Computed values

Sc16O15 [#166], (0001) face, outermost layer 4 Sc, subsurface 4 O and 4 Sc by r2SCAN meta-GGA => electron work function 4.08 eV
VGe2 [#180], (10-10) face, outermost layer a half-occupied layer of Ge, subsurface V by r2SCAN meta-GGA => electron work function 4.38 eV
La2MnPt3Si4 [#115], (001) face, outermost layer Si, subsurface MnPt, Si and La by r2SCAN meta-GGA => electron work function 4.85 eV
Y3Cu2 [#65], (001) face, outermost layer a half-occupied layer of Y, subsurface YCu2 by r2SCAN meta-GGA => electron work function 3.02 eV